Relaxed structures from a DFT study of N on O's site near the interface of Al2O3 on GaN(0001)

They can include metastable forms and reference structures, such as a clean host or a free molecule. Learned potentials proposed many of the starting structures, and made any amorphous part.

A periodic cell (Al104Ga150H8N151O157, net moment 1 μB), relaxed in HSE06:
570
Lattice="11.037 11.47 0 -11.92 11.47 0 -0.3313 -0.3754 23.6772" pbc="T T T"
N -3.619 5.501 0.044
N 0.795 10.092 0.04
N -4.063 16.967 0.044
N 0.347 21.555 0.041
N 2.522 4.003 0.08
N -0.525 4.788 0.128
N -3.183 13.926 0.117
N 8.299 13.93 0.12
N 2.083 15.479 0.069
N -0.969 16.253 0.126
N 0.332 1.687 0.199
N 4.744 6.266 0.169
N -4.516 8.557 0.154
N 6.957 8.556 0.155
N -7.578 9.363 0.187
N 3.902 9.367 0.188
N -5.384 11.642 0.236
N 6.096 11.645 0.239
N -0.106 13.16 0.196
N 4.305 17.738 0.18
N 1.682 7.064 0.257
N -1.432 7.835 0.289
N -2.322 10.892 0.28
N 9.149 10.89 0.286
N 1.238 18.533 0.26
N -1.882 19.302 0.3
Ga -8.938 10.625 0.743
Ga 2.545 10.631 0.745
Ga -6.766 12.952 0.673
Ga 4.717 12.958 0.676
Ga -9.765 13.663 0.705
Ga 1.717 13.67 0.699
Ga -4.571 15.208 0.675
Ga 6.912 15.212 0.677
Ga -1.004 3.011 0.776
Ga 1.224 5.244 0.804
Ga -1.904 6.007 0.803
Ga -4.924 6.753 0.776
Ga 3.48 7.575 0.82
Ga 0.342 8.36 0.834
Ga -5.815 9.828 0.827
Ga 5.665 9.831 0.83
Ga -0.512 11.34 0.8
Ga -1.447 14.479 0.773
Ga -7.612 15.939 0.75
Ga 3.866 15.94 0.752
Ga 0.782 16.712 0.799
Ga -2.347 17.472 0.804
Ga -5.368 18.221 0.772
Ga 3.035 19.045 0.824
Ga -0.105 19.826 0.838
Ga -0.959 22.806 0.8
Ga -2.793 9.086 0.882
Ga 8.679 9.086 0.888
Ga -3.623 12.199 0.852
Ga 7.857 12.204 0.857
N 2.11 2.203 2.675
N -0.978 2.975 2.727
N 4.304 4.492 2.713
N 1.226 5.265 2.745
N -4.949 6.79 2.734
N 6.528 6.79 2.732
N -8.941 10.624 2.708
N 2.54 10.626 2.709
N -0.525 11.377 2.74
N 10.951 11.376 2.743
N -6.738 12.914 2.664
N 4.743 12.916 2.667
N 1.671 13.676 2.671
N -1.42 14.445 2.723
N -4.528 15.201 2.675
N 6.954 15.203 2.678
N 3.864 15.963 2.715
N 0.785 16.735 2.742
N -1.867 6.019 2.753
N 3.436 7.566 2.757
N 0.353 8.334 2.769
N -2.756 9.094 2.805
N 8.719 9.094 2.811
N -5.833 9.857 2.763
N 5.646 9.858 2.765
N -3.633 12.163 2.777
N 7.845 12.165 2.783
N -2.31 17.487 2.754
N 2.993 19.036 2.76
N -0.091 19.802 2.772
Ga -8.491 12.407 3.343
Ga 2.99 12.411 3.342
Ga -6.283 14.687 3.332
Ga 5.198 14.689 3.334
Ga 0.352 1.699 3.362
Ga 2.547 3.977 3.361
Ga -0.538 4.753 3.389
Ga -3.638 5.502 3.362
Ga 4.761 6.274 3.358
Ga 1.672 7.046 3.394
Ga -1.421 7.806 3.39
Ga -4.522 8.571 3.404
Ga 6.953 8.57 3.408
Ga -7.612 9.36 3.373
Ga 3.868 9.36 3.373
Ga 0.796 10.115 3.401
Ga -2.3 10.886 3.397
Ga 9.177 10.886 3.402
Ga -5.415 11.657 3.366
Ga 6.065 11.658 3.37
Ga -0.088 13.171 3.357
Ga -3.196 13.957 3.369
Ga 8.283 13.958 3.375
Ga 2.106 15.45 3.361
Ga -0.979 16.222 3.386
Ga -4.083 16.971 3.36
Ga 4.32 17.746 3.359
Ga 1.229 18.516 3.395
Ga -1.865 19.275 3.391
Ga 0.352 21.584 3.403
N 0.346 1.693 5.32
N 2.539 3.982 5.319
N -0.537 4.749 5.342
N -3.63 5.518 5.314
N 4.758 6.289 5.311
N 1.664 7.042 5.342
N -1.416 7.808 5.34
N -4.511 8.589 5.346
N -7.613 9.358 5.324
N 3.866 9.357 5.324
N 0.785 10.107 5.344
N -2.294 10.882 5.343
N 9.183 10.882 5.35
N -5.403 11.653 5.315
N 6.075 11.653 5.32
N -8.498 12.406 5.302
N 2.983 12.408 5.302
N -0.093 13.165 5.315
N -3.181 13.942 5.324
N 8.297 13.941 5.332
N -6.279 14.694 5.293
N 5.202 14.696 5.295
N 2.099 15.456 5.32
N -0.977 16.221 5.339
N -4.073 16.987 5.312
N 4.318 17.762 5.312
N 1.222 18.513 5.342
N -1.859 19.278 5.341
N 0.341 21.576 5.347
N 6.964 8.588 5.35
Ga 4.313 4.499 5.927
Ga -6.735 12.918 5.947
Ga 4.745 12.92 5.949
Ga -4.516 15.208 5.95
Ga 3.874 15.972 5.927
Ga -0.089 -0.084 5.995
Ga 2.103 2.2 5.975
Ga -0.97 2.963 5.981
Ga 1.224 5.259 5.986
Ga -1.868 6.024 5.967
Ga -4.947 6.797 5.95
Ga 6.529 6.795 5.951
Ga -8.046 7.568 5.952
Ga 3.433 7.567 5.95
Ga 0.345 8.322 5.986
Ga -2.733 9.093 5.973
Ga 8.744 9.092 5.976
Ga -5.844 9.87 5.957
Ga 5.633 9.871 5.962
Ga -8.935 10.63 5.974
Ga 2.545 10.63 5.973
Ga -0.529 11.388 5.987
Ga -3.631 12.153 5.957
Ga 7.845 12.152 5.967
Ga 1.663 13.673 5.972
Ga -1.412 14.435 5.973
Ga 6.964 15.21 5.954
Ga 0.783 16.732 5.986
Ga -2.311 17.494 5.964
Ga -0.098 19.791 5.987
N 2.095 2.199 7.937
N -0.96 2.951 7.942
N -4.066 3.743 7.905
N 4.31 4.51 7.871
N -1.87 6.022 7.918
N -4.935 6.817 7.894
N 6.54 6.813 7.896
N -8.051 7.576 7.901
N 3.428 7.573 7.898
N 0.349 8.314 7.939
N -2.713 9.094 7.922
N -5.845 9.883 7.902
N 5.63 9.884 7.91
N -8.947 10.63 7.922
N 2.534 10.63 7.921
N -0.515 11.378 7.941
N -3.625 12.143 7.909
N 7.847 12.14 7.921
N -6.746 12.921 7.893
N 4.734 12.924 7.896
N 1.657 13.674 7.932
N -1.403 14.427 7.933
N -4.509 15.211 7.899
N 3.874 15.986 7.871
N -2.314 17.492 7.914
N -0.095 19.783 7.941
N -3.157 20.562 7.925
N 1.216 5.257 7.955
N -11.997 11.375 7.951
N 0.776 16.733 7.957
Ga -2.742 2.454 8.539
Ga 2.568 3.977 8.545
Ga -6.706 6.305 8.49
Ga 4.767 6.298 8.488
Ga -4.499 8.62 8.515
Ga 6.976 8.617 8.515
Ga -7.614 9.368 8.535
Ga 3.862 9.362 8.539
Ga -5.405 11.674 8.546
Ga -3.183 13.926 8.535
Ga -6.287 14.704 8.502
Ga 5.192 14.706 8.506
Ga 2.131 15.454 8.537
Ga 0.348 1.668 8.632
Ga -0.572 4.748 8.579
Ga -3.636 5.532 8.559
Ga 1.679 7.052 8.568
Ga -1.412 7.791 8.581
Ga -10.689 10.084 8.613
Ga 0.79 10.088 8.606
Ga -2.283 10.884 8.572
Ga 9.192 10.88 8.58
Ga 6.065 11.675 8.563
Ga -8.498 12.401 8.582
Ga 2.982 12.403 8.578
Ga -0.095 13.145 8.616
Ga -1.015 16.221 8.575
Ga -4.077 16.998 8.555
Ga 1.237 18.528 8.573
Ga -1.856 19.259 8.582
N -6.688 6.329 10.413
N 4.783 6.314 10.412
N -4.485 8.675 10.448
N 6.986 8.668 10.447
N -6.289 14.723 10.43
N 5.188 14.728 10.434
N -2.739 2.458 10.475
N 2.596 3.974 10.507
N -3.666 5.538 10.523
N 1.703 7.024 10.541
N -1.409 7.759 10.535
N -7.622 9.385 10.474
N 3.849 9.371 10.48
N -2.255 10.895 10.518
N 9.215 10.886 10.529
N -5.423 11.723 10.49
N 6.033 11.725 10.518
N -8.521 12.396 10.538
N 2.957 12.399 10.533
N -3.177 13.934 10.471
N 2.164 15.455 10.498
N -1.042 16.221 10.549
N -4.104 17.002 10.518
N -1.851 19.224 10.534
N 0.344 1.633 10.631
N -0.602 4.744 10.556
N -10.676 10.018 10.577
N 0.803 10.032 10.569
N -0.099 13.119 10.606
N 1.263 18.502 10.559
Ga -4.086 3.722 11.046
Ga 1.223 5.219 11.013
Ga -4.53 15.189 11.05
Ga 0.784 16.69 11.001
Ga -1.006 2.928 11.142
Ga 4.375 4.552 11.068
Ga -4.96 6.883 11.082
Ga 6.514 6.869 11.063
Ga -7.981 7.598 11.078
Ga 3.489 7.579 11.081
Ga -2.699 9.12 11.09
Ga 8.772 9.108 11.09
Ga -5.844 9.933 11.057
Ga 5.627 9.921 11.062
Ga -1.444 14.409 11.138
Ga 3.94 16.037 11.068
Ga 2.123 2.211 11.207
Ga 0.35 8.247 11.241
Ga -8.94 10.614 11.209
Ga 2.539 10.617 11.202
Ga -3.634 12.15 11.163
Ga 7.836 12.146 11.169
Ga -6.766 12.984 11.155
Ga 4.689 13.005 11.181
Ga 1.678 13.689 11.175
Ga -0.103 19.706 11.247
Ga -1.943 6.024 11.262
Ga -11.989 11.265 11.301
Ga -0.505 11.291 11.283
Ga -2.384 17.494 11.27
H -3.588 12.117 12.704
H 7.871 12.114 12.709
O 1.097 4.999 12.846
O -4.865 7.417 12.844
O 6.586 7.372 12.83
O 0.653 16.491 12.832
O -7.564 7.544 12.875
O 3.877 7.483 12.887
O -2.395 9.011 12.927
O -6.14 10.037 12.87
O 5.325 9.971 12.879
O -7.094 13.35 12.942
O -4.606 14.833 12.872
O 6.871 14.839 12.869
O -7.166 16.212 12.922
O 4.349 16.28 12.912
O -2.848 20.421 12.918
O 4.287 13.478 12.951
O 1.396 13.906 13.011
O 1.843 2.441 13.052
O -1.091 2.988 13.081
O -2.41 6.165 13.13
O -8.927 10.828 13.095
O -0.243 10.805 13.1
O 2.566 10.839 13.089
O -1.517 14.482 13.08
O -2.88 17.601 13.135
O -0.222 19.306 13.147
O -0.689 22.157 13.097
N 0.219 7.908 13.191
Al -3.303 7.706 13.677
Al -6.322 14.744 13.744
Al 5.171 14.809 13.748
Al -3.779 19.134 13.662
Al 0.503 3.556 13.79
Al -6.162 8.432 13.805
Al 5.297 8.358 13.802
Al 0.095 15.041 13.777
Al -2.763 2.896 13.889
Al 4.038 6.047 13.917
Al -7.312 10.95 13.934
Al 4.162 10.854 13.948
Al -3.191 14.385 13.882
Al 3.623 17.579 13.898
Al 0.408 17.846 13.929
Al 0.856 6.316 13.986
Al -0.907 9.313 14.061
Al -1.354 20.653 14.069
Al -10.35 11.081 14.321
Al 1.148 11.207 14.312
Al 2.473 13.877 14.446
Al -9.097 13.843 14.549
O 8.218 12.794 14.75
O 2.015 17.676 14.723
O -0.301 5.199 14.838
O 2.451 6.16 14.782
O 6.959 8.614 14.845
O -3.259 12.819 14.759
O -0.71 16.73 14.848
Al -2.155 5.743 14.92
O -4.497 8.651 14.86
Al -2.564 17.213 14.915
O 4.248 9.393 14.98
O -7.201 9.466 14.967
O 5.09 11.932 14.986
O -6.37 11.958 15.032
O -7.805 15.021 15.007
O 3.707 15.084 14.996
O 5.095 6.842 15.05
O -6.393 6.902 15.066
O -1.89 7.623 15.118
O -2.301 19.096 15.104
O 0.43 0.74 15.192
O -2.522 4.027 15.174
O 0.733 9.692 15.233
O 9.432 10.236 15.204
O -2.014 10.295 15.238
O -8.856 12.19 15.221
O 2.617 12.235 15.198
O -0.009 12.293 15.211
O 6.223 14.438 15.216
O -5.266 14.458 15.229
O -2.953 15.508 15.174
O 0.248 21.026 15.231
O 0.979 14.623 15.311
O 1.337 3.112 15.367
Al -1.757 12.03 15.39
Al 9.707 11.954 15.365
Al 6.58 12.633 15.575
Al -4.884 12.66 15.601
O -3.969 5.941 15.677
O -4.38 17.427 15.689
Al 7.95 9.639 15.923
Al -3.493 9.656 15.947
Al -4.965 7.346 16.125
Al 6.492 7.324 16.125
Al -4.026 4.218 16.294
Al -4.46 15.706 16.285
Al 2.417 6.472 16.529
O 7.249 11.091 16.541
Al -7.406 12.314 16.511
Al 4.058 12.315 16.485
Al 2.044 18.001 16.459
Al 0.62 1.94 16.645
Al -0.18 5.032 16.637
O -4.206 11.107 16.562
Al 0.227 13.53 16.631
Al -0.543 16.651 16.645
Al 4.053 9.147 16.669
Al -7.371 9.192 16.653
Al -7.572 15.413 16.734
Al 3.886 15.433 16.726
O -1.154 1.424 16.835
O -8.819 8.23 16.828
O 2.559 8.21 16.842
O -1.575 13.044 16.82
O 0.33 18.162 16.789
O 0.747 6.443 16.902
Al 0.98 9.14 16.88
Al 0.506 20.389 16.868
O -1.757 5.817 16.959
Al -1.866 7.603 17.025
O -2.156 17.32 16.979
Al -2.348 19.093 17.025
O -3.502 8.299 17.096
O 7.934 8.29 17.085
O -5.755 12.921 17.218
O 5.702 12.896 17.186
O -8.105 13.824 17.3
O 3.374 13.838 17.288
O 3.239 5.2 17.427
O 5.304 8.037 17.35
O -6.127 8.081 17.358
O -0.7 8.891 17.424
O 3.966 10.752 17.447
O -6 15.983 17.377
O 5.466 15.977 17.372
O 2.757 16.693 17.396
O -1.199 20.368 17.443
O -0.033 3.525 17.517
O -7.476 10.766 17.481
O -0.292 15.147 17.497
O -2.976 3.811 17.771
O -3.412 15.317 17.771
Al -1.91 2.454 18.02
Al -2.418 13.929 18.043
Al -4.781 11.823 18.079
Al 6.704 11.831 18.062
O -10.411 12.844 18.124
O 1.062 12.909 18.143
O -9.956 9.792 18.452
O 1.551 9.875 18.471
Al -2.422 5.351 18.696
O 8.052 12.648 18.744
Al -2.86 16.841 18.711
O -3.427 12.639 18.759
O -1.782 7.214 18.991
Al -8.637 13.777 18.983
Al 2.866 13.8 18.98
O -2.252 18.685 19.026
Al -6.41 7.688 19.063
Al 5.06 7.678 19.071
Al -1.194 9.319 19.102
Al -1.656 20.782 19.122
O 5.898 10.797 19.24
Al -10.39 11.406 19.182
Al 1.094 11.472 19.205
Al -6.037 16.107 19.204
Al 5.445 16.108 19.196
O -5.562 10.787 19.265
O -0.628 11.041 19.289
O -1.08 22.491 19.316
Al 0.298 3.463 19.395
O 2.121 3.669 19.355
O -0.775 4.957 19.446
Al 2.924 5.311 19.38
O -6.838 6.016 19.399
O 4.643 6.012 19.432
O -7.739 8.812 19.443
O 3.734 8.818 19.413
O -2.782 10.122 19.373
O 8.674 10.123 19.38
Al -7.381 10.647 19.375
Al 4.082 10.655 19.35
Al -0.116 14.959 19.362
O 1.718 15.159 19.391
Al 2.48 16.809 19.377
O 1.2 18.112 19.436
O -0.928 2.193 19.509
O 1.673 6.645 19.46
O -1.366 13.7 19.471
O -1.219 16.437 19.46
Al 1.932 8.452 19.645
O -8.535 12.053 19.603
O 2.95 12.077 19.596
O -3.948 5.201 19.706
Al -2.049 11.986 19.685
Al 9.41 11.97 19.685
O -7.125 14.745 19.68
O 4.376 14.741 19.681
O -4.392 16.669 19.715
Al 1.487 19.914 19.654
Al -0.201 6.665 19.806
Al -0.667 18.143 19.843
O -4.988 8.096 19.949
O 6.481 8.107 19.945
Al -4.352 9.678 19.87
Al 7.1 9.696 19.876
O 0.109 8.506 20.067
O -0.35 19.968 20.1
O -10.34 11.162 21.13
O 1.133 11.198 21.135
O 0.528 3.626 21.316
O 3.041 5.128 21.305
O -7.505 10.618 21.333
O 3.967 10.622 21.319
O 0.09 15.098 21.305
O 2.601 16.63 21.307
O -2.593 12.11 21.413
O 8.868 12.101 21.417
O -5.192 13.567 21.35
O 6.292 13.572 21.359
O -9.449 8.633 21.474
O 2.03 8.658 21.465
O -8.528 13.746 21.546
O -6.122 16.242 21.539
O 5.359 16.252 21.538
O -2.518 3.862 21.591
O -0.7 6.32 21.551
O -4.225 9.752 21.638
O 7.226 9.762 21.645
O 2.966 13.757 21.553
Al -6.688 14.413 21.56
Al 4.799 14.419 21.563
O -2.964 15.325 21.59
O -1.156 17.785 21.574
Al -3.88 5.132 21.654
O -3.458 6.921 21.729
O 4.817 7.644 21.745
O -1.44 9.266 21.747
Al -8.768 11.915 21.674
Al 2.72 11.93 21.679
Al -4.326 16.599 21.658
O -3.915 18.391 21.734
O -6.65 7.641 21.752
Al 0.476 9.601 21.77
Al 1.794 15.122 21.847
O -1.906 20.73 21.757
Al 0.025 21.051 21.771
Al 2.228 3.637 21.867
Al -0.875 4.524 21.923
Al -4.848 8.068 21.895
Al 6.619 8.072 21.895
Al -3.581 13.608 21.912
Al 7.904 13.609 21.911
Al -1.317 15.984 21.918
Al 4.471 5.895 21.983
Al -7.823 8.997 22.007
Al 3.654 9.008 22.011
Al 4.035 17.37 22
Al -1.849 7.528 22.141
Al -2.707 10.48 22.138
Al 8.754 10.477 22.144
Al -2.309 18.996 22.153
H -0.023 1.293 22.857
H 1.346 6.714 22.916
H -5.681 11.235 22.894
H 5.803 11.239 22.898
H -0.46 12.766 22.855
H 0.906 18.188 22.919
N -8.834 11.98 23.652
N 2.65 11.985 23.653
N -6.667 14.334 23.653
N 4.817 14.339 23.658
